First-principles data

crystal	space group	method	result
Co2Ni13	P-1, No. 2	r2SCAN	mean Bader basin volume (Co) 10.3 Å³; mean Bader basin volume (Ni) 10.6 Å³
Cu3La2NiSi4	P-4m2, No. 115	r2SCAN	mean Bader basin volume (La) 20.3 Å³; mean Bader basin volume (Ni) 14.5 Å³; mean Bader basin volume (Cu) 14.2 Å³; mean Bader basin volume (Si) 17.6 Å³
B2H13MgN3	P21/c, No. 14	r2SCAN+rVV10	mean Bader basin volume (N) 16.1 Å³; mean Bader basin volume (H) 6.8 Å³; mean Bader basin volume (Mg) 5.3 Å³; mean Bader basin volume (B) 2.9 Å³
C2GeHf3	P63/mmc, No. 194	r2SCAN	mean Bader basin volume (Hf) 12.4 Å³; mean Bader basin volume (Ge) 23.4 Å³; mean Bader basin volume (C) 14.0 Å³
CrSeTe	P21/m, No. 11	r2SCAN+rVV10	mean Bader basin volume (Cr) 11.0 Å³; mean Bader basin volume (Te) 31.4 Å³; mean Bader basin volume (Se) 27.3 Å³
YSe	P63/mmc	r2SCAN	mean Bader basin volume (Y) 16.3 Å³; mean Bader basin volume (Se) 31.9 Å³
AgOsCl2F6	Cmmm	r2SCAN+rVV10	mean Bader basin volume (Ag) 18.8 Å³; mean Bader basin volume (Os) 10.6 Å³; mean Bader basin volume (Cl) 28.7 Å³; mean Bader basin volume (F) 15.7 Å³
CaIr8La3	R3m, No. 160	r2SCAN	mean Bader basin volume (Ca) 12.1 Å³; mean Bader basin volume (La) 18.7 Å³; mean Bader basin volume (Ir) 19.6 Å³
In5Zr2	P4/mbm, No. 127	r2SCAN	mean Bader basin volume (Zr) 17.4 Å³; mean Bader basin volume (In) 26.2 Å³
As2Ca6Ni	P-62m, No. 189	r2SCAN+rVV10	mean Bader basin volume (Ca) 16.4 Å³; mean Bader basin volume (Ni) 50.3 Å³; mean Bader basin volume (As) 43.6 Å³
AlAu3Ga4Y2	P-4m2, No. 115	r2SCAN	mean Bader basin volume (Y) 16.3 Å³; mean Bader basin volume (Au) 26.2 Å³; mean Bader basin volume (Ga) 17.5 Å³; mean Bader basin volume (Al) 10.6 Å³
Sc4Zn3In	R-3m	r2SCAN	mean Bader basin volume (Sc) 12.6 Å³; mean Bader basin volume (Zn) 24.8 Å³; mean Bader basin volume (In) 30.9 Å³
AsKLi2O4	I-42m, No. 121	r2SCAN	mean Bader basin volume (K) 16.7 Å³; mean Bader basin volume (Li) 3.5 Å³; mean Bader basin volume (As) 7.7 Å³; mean Bader basin volume (O) 16.9 Å³
Rb2LiNpCl6	C2/m	r2SCAN+U	mean Bader basin volume (Rb) 29.8 Å³; mean Bader basin volume (Li) 3.8 Å³; mean Bader basin volume (Np) 20.6 Å³; mean Bader basin volume (Cl) 34.5 Å³
Ca2HfS5Zn	Cmc21, No. 36	r2SCAN	mean Bader basin volume (Ca) 13.8 Å³; mean Bader basin volume (Zn) 12.4 Å³; mean Bader basin volume (Hf) 12.2 Å³; mean Bader basin volume (S) 28.1 Å³
V11Ir	Immm	r2SCAN	mean Bader basin volume (V) 12.4 Å³; mean Bader basin volume (Ir) 22.4 Å³
K2ZrS4	Pbca	r2SCAN+rVV10	mean Bader basin volume (K) 21.0 Å³; mean Bader basin volume (Zr) 12.8 Å³; mean Bader basin volume (S) 31.4 Å³
ZrNiSn	P63mc	r2SCAN	mean Bader basin volume (Zr) 15.1 Å³; mean Bader basin volume (Ni) 16.8 Å³; mean Bader basin volume (Sn) 23.6 Å³
Ca2Cl2HgO10Te4	P-1, No. 2	r2SCAN	mean Bader basin volume (Ca) 12.1 Å³; mean Bader basin volume (Hg) 18.5 Å³; mean Bader basin volume (Te) 20.7 Å³; mean Bader basin volume (Cl) 30.9 Å³; mean Bader basin volume (O) 15.5 Å³
B3C4Lu4	P-1, No. 2	r2SCAN	mean Bader basin volume (Lu) 12.8 Å³; mean Bader basin volume (B) 7.5 Å³; mean Bader basin volume (C) 16.0 Å³
NiCo3(PO4)4	Pm	r2SCAN+U	mean Bader basin volume (Ni) 8.2 Å³; mean Bader basin volume (Co) 7.9 Å³; mean Bader basin volume (P) 2.8 Å³; mean Bader basin volume (O) 13.7 Å³
V13W3	Amm2	r2SCAN	mean Bader basin volume (V) 12.4 Å³; mean Bader basin volume (W) 19.6 Å³
Ti2Cr3Si4	P21/c	r2SCAN	mean Bader basin volume (Ti) 10.2 Å³; mean Bader basin volume (Cr) 11.0 Å³; mean Bader basin volume (Si) 16.4 Å³
In8Sb	I4/mmm, No. 139	r2SCAN	mean Bader basin volume (In) 26.3 Å³; mean Bader basin volume (Sb) 31.5 Å³
AuFe2Zr6	Immm, No. 71	r2SCAN	mean Bader basin volume (Zr) 18.0 Å³; mean Bader basin volume (Fe) 20.5 Å³; mean Bader basin volume (Au) 29.7 Å³
BFe6Nb2	I4/mmm, No. 139	r2SCAN	mean Bader basin volume (Nb) 13.7 Å³; mean Bader basin volume (Fe) 12.1 Å³; mean Bader basin volume (B) 8.3 Å³
NNb3Ta	P2/m, No. 10	r2SCAN	mean Bader basin volume (Ta) 20.0 Å³; mean Bader basin volume (Nb) 16.0 Å³; mean Bader basin volume (N) 10.0 Å³
F4InTl3	Pmn21, No. 31	r2SCAN+rVV10	mean Bader basin volume (Tl) 27.2 Å³; mean Bader basin volume (In) 24.6 Å³; mean Bader basin volume (F) 13.7 Å³
C22H38N2O6S2	P-1	r2SCAN+rVV10	mean Bader basin volume (C) 9.8 Å³; mean Bader basin volume (H) 6.1 Å³; mean Bader basin volume (O) 17.4 Å³; mean Bader basin volume (N) 10.2 Å³; mean Bader basin volume (S) 5.1 Å³
BaCuSn2	Cmmm, No. 65	r2SCAN	mean Bader basin volume (Ba) 28.0 Å³; mean Bader basin volume (Cu) 18.1 Å³; mean Bader basin volume (Sn) 32.4 Å³
MnAuZn2	Fm-3m	r2SCAN	mean Bader basin volume (Mn) 12.4 Å³; mean Bader basin volume (Au) 21.4 Å³; mean Bader basin volume (Zn) 12.9 Å³
Rb2MnSnTe4	Fddd	r2SCAN+rVV10	mean Bader basin volume (Rb) 31.8 Å³; mean Bader basin volume (Mn) 17.2 Å³; mean Bader basin volume (Sn) 24.9 Å³; mean Bader basin volume (Te) 51.3 Å³